Calculated properties

At the r2SCAN level, an ordered alloy with La on 1 of 16 W sites in W in Im$\bar{3}$m, cubic (charge-neutral W$_{15}$La cell with Pm-3m symmetry, uniaxial tensile loading along [100], all other stress components relaxed to zero) shows a transverse strain (perpendicular to the load and to [010], at 1% tensile strain) of -0.3 %, a transverse strain (perpendicular to the load and to [010], at 2.5% tensile strain) of -0.6 %, a transverse strain (perpendicular to the load and to [010], at 5% tensile strain) of -1.3 %, a transverse strain (perpendicular to the load and to [010], at 7.5% tensile strain) of -1.9 %, a transverse strain (perpendicular to the load and to [010], at 10% tensile strain) of -2.6 % and a transverse strain (perpendicular to the load and to [010], at 12.5% tensile strain) of -3.4 %.
At the r2SCAN level, an ordered alloy with Fe on 1 of 8 Ti sites in NTi in Fm$\bar{3}$m, cubic (neutral Ti7FeN8 cell of symmetry Fm-3m, in tension along [100], other stresses relaxed) shows a transverse strain (along [010], at 1% tensile strain) of -0.2 %, a transverse strain (along [010], at 2.5% tensile strain) of -0.5 %, a transverse strain (along [010], at 5% tensile strain) of -0.9 %, a transverse strain (along [010], at 7.5% tensile strain) of -1.3 %, a transverse strain (along [010], at 10% tensile strain) of -1.6 % and a transverse strain (along [010], at 12.5% tensile strain) of -1.9 %.
At the r2SCAN level, OZn in P6$_{3}$mc, hexagonal (wurtzite, uniaxial compression along [10$\bar{1}$0], all other stress components relaxed) shows a transverse strain (perpendicular to the load and to [-12-10], at 12% compressive strain) of 1.4 %, a transverse strain (perpendicular to the load and to [-12-10], at 14% compressive strain) of 1.1 %, a transverse strain (perpendicular to the load and to [-12-10], at 16% compressive strain) of 0.6 % and a transverse strain (perpendicular to the load and to [-12-10], at 18% compressive strain) of -0.3 %.
According to r2SCAN, an ordered alloy with Ge on 1 of 16 Mo sites in Mo in Im-3m (neutral Mo15Ge cell of symmetry Pm-3m, in tension along [100], other stresses relaxed) has a transverse strain (perpendicular to the load and to [010], at 1% tensile strain) of -0.3 %, a transverse strain (perpendicular to the load and to [010], at 2.5% tensile strain) of -0.7 %, a transverse strain (perpendicular to the load and to [010], at 5% tensile strain) of -1.4 %, a transverse strain (perpendicular to the load and to [010], at 7.5% tensile strain) of -2.1 %, a transverse strain (perpendicular to the load and to [010], at 10% tensile strain) of -2.8 % and a transverse strain (perpendicular to the load and to [010], at 12.5% tensile strain) of -3.6 %.
According to r2SCAN, an ordered alloy with Ca on 1 of 16 Cu sites in Cu in Fm$\bar{3}$m, cubic (Cu$_{15}$Ca, no net charge, symmetry Im-3m, stretched along [110], other stresses zero) has a transverse strain (along [001], at 1% tensile strain) of -0.8 %, a transverse strain (along [001], at 2.5% tensile strain) of -2.2 %, a transverse strain (along [001], at 3.8% tensile strain) of -3.4 %, a transverse strain (along [001], at 4.4% tensile strain) of -4.0 %, a transverse strain (along [001], at 5% tensile strain) of -4.6 % and a transverse strain (along [001], at 6.1% tensile strain) of -5.8 %.
At the r2SCAN level, Al$_{3}$Zr in I4/mmm, tetragonal (D0₂₃ structure, uniaxial tension along [001], all other stresses relaxed) (remark: past the first instability in r2SCAN) shows a transverse strain (along [100], at 15% tensile strain) of -1.5 %, a transverse strain (along [100], at 17.5% tensile strain) of -1.9 %, a transverse strain (along [100], at 20% tensile strain) of -2.3 % and a transverse strain (along [100], at 22.5% tensile strain) of -3.0 %.